First-principles data

DFT-r2SCAN run on CaAlO(BO3) (Pnma, #62) finished: theoretical electronic band gap = 5.00 eV
DD-r2SCANH with spin-orbit coupling run on Cs2PbF6 (Fm-3m, #225) finished: theoretical electronic band gap = 9.50 eV